Simulation summary

Compound, Space group, Case, Theory, Result
AuCrS2, "R-3m, no. 166", -, r²SCAN, net magnetization 0.00 Bohr magnetons per atom
Ga7As2Sb5, "R3m, no. 160", -, PET-MAD-S 1.6 (machine-learned potential), min. optical phonon freq. at Γ (imag. as negative) 28.57 cm⁻¹
cubic perovskite AlBiO3, -, -, r²SCAN+SOC, volume 10.6 Å³/atom
RbKDy2S4, "C2/m, no. 12", -3% isotropic strain within the (001) plane, HSE, net magnetization 1.25 Bohr magnetons per atom